DFT results

| formula | space group | method | average of the 8 shortest interatomic distances from the Mn site [Å] |
|---|---|---|---|
| Mn1 Te3 | P2₁/m, monoclinic | rev-vdW-DF2 | 2.833 |
| Mn1 Rh2 Se4 | C2/m, monoclinic | r²SCAN | 2.723 |
| Mn2 W5 | C2/m, monoclinic | r²SCAN | 2.692 |